First-principles data

crystal & space group & system & functional & remark & substitution energy E_sub [eV] \\
\hline
rock-salt scandium monosulfide & - & Mg_Sc defect, substituted fraction x = 1/16 & vdW-DF3-opt2 & doubtful: it includes the strain energy of another functional's geometry & 1.2 \\
In3Zn4La2Mg & C222, no. 21 & Ge_In defect (4-fold site), substituted fraction x = 1/9 & SevenNet-l3i5 (machine-learned potential) & - & 0.0 \\
Ag5Pt5Sr2 & Pmmm, no. 47 & Al_Pt defect (next to 5 Ag and 3 Pt), substituted fraction x = 1/10 & SevenNet-l3i5 (machine-learned potential) & - & -0.8 \\
monoclinic zirconium molybdate & C2/c, no. 15 & Ta_Mo defect, substituted fraction x = 1/8 & r²SCAN & - & -0.6 \\
Ni2HfSi2 & I4/mmm, no. 139 & Cd_Ni defect, substituted fraction x = 1/10 & MACE-MPA-0 (machine-learned potential) & - & 2.8 \\
Bi2Ag3Rb2Cs & R-3m, no. 166 & Zn_Ag defect, substituted fraction x = 1/12 & GGA-PBEsol & doubtful & 0.6 \\
Zn2HgCd3S6 & P3m1, no. 156 & In_Cd defect (site 1 of 3), substituted fraction x = 1/12 & PET-OMAD-S (machine-learned potential) & - & 0.3 \\
ZnY6Te3S2 & C2/m, no. 12 & P_Te defect (site 1 of 2), substituted fraction x = 1/9 & HSE06 & - & -0.3 \\
Bi2Ba5P & P-1, no. 2 & Se_P defect, substituted fraction x = 1/4 & GGA-PBEsol & - & -1.5 \\
Sr2SnO4 & Cmce & Nb substituting for Sn, 1 in 4 & r²SCAN & - & -2.5 \\
IrRu5Ti6 & Immm, no. 71 & Mn_Ti defect (next to 2 Ir and 6 Ru), substituted fraction x = 1/12 & HSE06 & - & 0.7 \\
Fe4Ti3P4 & Immm, no. 71 & Mo_Ti defect (6-fold site), substituted fraction x = 1/9 & HSE06 & - & 1.3 \\
VTi5N3 & Cmmm, no. 65 & S_N defect (site 4 of 4), substituted fraction x = 1/12 & r2SCAN+D3(BJ) & - & 2.5 \\
In3Sr9O2 & P-3m1, no. 164 & Ca_Sr defect (12-fold site), substituted fraction x = 1/18 & r2SCAN+SOC & doubtful: it includes the strain energy of another functional's geometry & -0.1 \\
ordered In0.625Ga0.375P & Cm, no. 8 & Te_P defect (site 5 of 8), substituted fraction x = 1/24 & GGA-PBEsol & doubtful & 0.8 \\
Pd2Nb & Immm, no. 71 & In_Pd defect, substituted fraction x = 1/18 & HSE06 & doubtful: it includes the strain energy of another functional's geometry & 0.4 \\